4H-silicon carbide, Mg–B defect pair (Mg_Si–B_Si), 4H polytype, charge -2, C1 symmetry, local vibrational mode: the 3rd highest of 3, mostly of atoms other than the defect's B, in a phonon gap | r2SCAN | fractional contribution to the mode kinetic energy from a C neighbour 1.66 Å away from the B of the defect: 0.28 | fractional contribution to the mode kinetic energy from a C neighbour 1.80 Å away from the B of the defect: 0.18 | kinetic energy distribution (KED) fraction for the B atom in the defect: 0.05 | fractional contribution to the mode kinetic energy from a C neighbour 1.77 Å away from the B of the defect: 0.03 | fractional contribution to the mode kinetic energy from a C neighbour 1.76 Å away from the B of the defect: 0.02